DFT results

pyrochlore Hg₂Ni₂SF₆ | r2SCAN+U | average volume of mercury atoms by Bader partitioning 19.1 Å³ | average volume of nickel atoms by Bader partitioning 9.1 Å³ | average volume of sulfur atoms by Bader partitioning 19.3 Å³ | average volume of fluorine atoms by Bader partitioning 13.1 Å³
monoclinic NiRe₂O₈ in No. 12 | r2SCAN+U+rVV10 | average volume of nickel atoms by Bader partitioning 8.5 Å³ | average volume of rhenium atoms by Bader partitioning 11.2 Å³ | average volume of oxygen atoms by Bader partitioning 15.6 Å³